Computed values

r²SCAN+rVV10 predicts that Tl₈Si₃Te₃Se₇ [P1̄, triclinic] has a heat of formation of -0.4 eV/atom.
PET-MAD gives the IrLaSi(112) surface [I4₁md, tetragonal] a transition-state energy ETS for dissociative adsorption of N₂ (ML force field for both relaxation and energies) of 0.31 eV, a MLIP molecular adsorption energy of N₂ (MLIP-relaxed structures) of -0.79 eV and a N₂ dissociation final-state energy EFS (adjacent fragments, ML potential energies and geometries) of -0.57 eV.
r²SCAN gives the (10-12) surface of Ho5Ir3 [P63/mcm] a work function of 3.2 eV.
r²SCAN predicts that GaAs, doped with 10^16.4 cm⁻³ Ge, grown at 550 °C with anion share 0 and 10^−3.5 bar of hydrogen, annealed at 350 °C (remark: an upper limit) has a compensating charge density (log10 of the value in cm⁻³) of 12.
r²SCAN predicts that Cu₄KGe₂ [R3̄m, rhombohedral] has a magnetization M of 0.0 μ_B/atom.
r²SCAN predicts that the (110) surface of TiRh3 [Pm-3m] has a surface energy γ of 2.5 J m⁻².
r²SCAN gives PbAuCa [Pnma, orthorhombic] a crystal density of 9.71 g/cm³, a formation energy with respect to competing phases of -20 meV atom⁻¹, a cohesive energy per atom of 3.44 eV/atom and a D(EF) of 0.32 per eV per atom.
r²SCAN gives HfBH [Cmcm, orthorhombic] a magnetization M of 0.0 μ_B/atom.